Computed values

When the reactant complex of the gas-phase reaction Ru(chd)(CO)2 + Si(OH)3(Si(OH)3) → Ru(Si(OH)3)2(chd)(CO)2 (singlet; second reactant: a molecular model of an oxygen vacancy, which is an Si-Si bond; surface modeled: silica; chd: 1,3-cyclohexadiene) is calculated with PBE0-D3(BJ)//ωB97X-D3(BJ) (remark: not checked against measurements), the enthalpy at 298 K relative to the separated reactants is -70.1 kJ/mol.
When the reactant complex of the gas-phase reaction HfI4 + Si(OH)(OSiH3)3 → Hf(OSi(OSiH3)3)I3 + HI (singlet; second reactant: a molecular model of a lone silanol; surface modeled: silica) is calculated with PBE0-D3(BJ)//ωB97X-D3(BJ) (remark: not checked against measurements), the enthalpy at 298 K relative to the separated reactants is -79.1 kJ/mol.
When the exit-channel complex of the gas-phase NH3 + Si(OCH3)(OSiH3)3 → Si(OH)(OSiH3)3 + CH3NH2 reaction (singlet; second reactant: a molecular model of a methoxy group; surface modeled: silica) is calculated with PBE0-D3(BJ)//ωB97X-D3(BJ) (remark: not checked against measurements), the enthalpy at 298 K relative to the separated reactants is -57.1 kJ/mol.
When an intermediate in the gas-phase ligand-exchange reaction NbI5 + AlH(CH3)2 → NbHI4 + Al(CH3)2I (singlet state, after bond formation but before bond cleavage) is calculated with r2SCAN-D4//ωB97X-D3(BJ) (remark: not checked against measurements), the enthalpy at 298 K relative to the separated reactants is -128.8 kJ/mol.
We ran r2SCAN-D4//ωB97X-D3(BJ) on the gas-phase adduct of IrCl(CO)2 with HCl preceding oxidative addition to form IrHCl2(CO)2 (singlet spin state) (remark: not checked against measurements) and found that its enthalpy at 298 K relative to the separated reactants is -68.9 kJ/mol.
We ran PW6B95-D3(BJ)//ωB97X-D3(BJ) on the reactant complex of the gas-phase ligand exchange Cu(Me-amd) + Si2H6 → CuH + CH3NC(CH3)N(CH3)SiH2SiH3 (singlet; Me-amd: N,N'-dimethylacetamidinate) (remark: not checked against measurements) and found that its enthalpy at 298 K relative to the separated reactants is -101.2 kJ/mol.
We ran ωB97M-V//ωB97X-D3(BJ) on an intermediate of the gas-phase reaction Hf(CH3O)(MeCp)2(CH3) + cyclo[OSiH2OSiH2] → Hf(OSiH2OSiH2OCH3)(MeCp)2(CH3) (singlet, with both the old and the new bonds; second reactant: a molecular model of a siloxane ring of two Si; surface modeled: silica) (remark: not checked against measurements) and found that its enthalpy at 298 K relative to the separated reactants is -98.9 kJ/mol.
When an intermediate of the gas-phase ligand exchange NiCp2 + Al(CH3)3 → Ni(CH3)Cp + Al(CH3)2Cp (triplet PES, product bonds already made and reactant bonds still in place) is calculated with ωB97M-V//ωB97X-D3(BJ) (remark: not checked against measurements), the enthalpy at 298 K relative to the separated reactants is 11.1 kJ/mol.
We ran r2SCAN-D4//ωB97X-D3(BJ) on the reactant complex of the gas-phase oxidative addition Rh(C2H4)Cp + CH3CH2I → Rh(C2H4)(C2H5)CpI (singlet spin state) (remark: not checked against measurements) and found that its enthalpy at 298 K relative to the separated reactants is -101.8 kJ/mol.
When the reactant complex of the gas-phase reaction Ru(cyclo[CHCHCHCHN])(EtCp) + Si(NH2)4 → Ru(NHSi(NH2)3)(EtCp) + cyclo[CHCHCHCHNH] (singlet; second reactant: a molecular model of an amino group; surface modeled: silicon nitride) is calculated with PBE0-D3(BJ)//ωB97X-D3(BJ) (remark: not checked against measurements), the enthalpy at 298 K relative to the separated reactants is -28.2 kJ/mol.
When the pre-reactive complex in the gas-phase insertion reaction of AlH(CH3)2 with SiH2 to give AlH(SiH2CH3)(CH3) (singlet spin state) is calculated with r2SCAN-D4//ωB97X-D3(BJ) (remark: not checked against measurements), the enthalpy at 298 K relative to the separated reactants is -204.6 kJ/mol.
When the reactant complex of the gas-phase abstraction Ru(C2H5)Cp(CO)2 + OH → Ru(CH3CH)Cp(CO)2 + H2O (multiplicity = 2) is calculated with ωB97M-V//ωB97X-D3(BJ) (remark: not checked against measurements), the enthalpy at 298 K relative to the separated reactants is -11.5 kJ/mol.